DFT results

Within PET-OMat-S (machine-learned potential), Cd3Zn3S2Se4 (#156) (+1.6% uniaxial strain along [1-100], other dimensions held) (remark: without LO-TO splitting) is found to have a highest optical phonon frequency at Γ of 295 cm^-1.
Ag2PS3 (#44) was studied in HSEsol (remark: without LO-TO splitting), where its highest optical phonon frequency at Γ equals 526 cm^-1.
Within DFT (PBEsol), ordered In0.4Ga0.6P0.8Sb0.2 (#160) (remark: without LO-TO splitting) is found to have a highest optical phonon frequency at Γ of 360 cm^-1.
Within MEAM (force field), beta-NiMn (+1.6% uniaxial strain along [110], other dimensions held) (remark: without LO-TO splitting) is found to have a highest optical phonon frequency at Γ of 312 cm^-1.
Within DFT (PBEsol), ordered Ba0.5Sr0.25Ca0.25 (#65) (remark: without LO-TO splitting) is found to have a highest optical phonon frequency at Γ of 117 cm^-1.
CaMg5Sb4 (P-3m1) was studied in DFT (r2SCAN) (remark: without LO-TO splitting), where its highest optical phonon frequency at Γ equals 255 cm^-1.
Within DFT (r2SCAN), ordered In0.4Al0.6N (#119) (remark: without LO-TO splitting) is found to have a highest optical phonon frequency at Γ of 777 cm^-1.
Within DFT (PBEsol), ZrSe (#129) (remark: without LO-TO splitting) is found to have a highest optical phonon frequency at Γ of 219 cm^-1.